## gas-phase reaction GaEt3(OMe2) → GaEt3 + Me2O
PBE0-D3(BJ) results
length of the Ga-O bond to the dissociating ligand before dissociation: 2.230 angstrom
total Wiberg-Mayer bond index to the leaving ligand: 0.27
relaxed force constant of the dissociating bond: 41 N/m
Bader fragment charge of the leaving ligand before dissociation: 0.04 e
electronic bond dissociation energy without fragment relaxation: 67 kJ mol⁻¹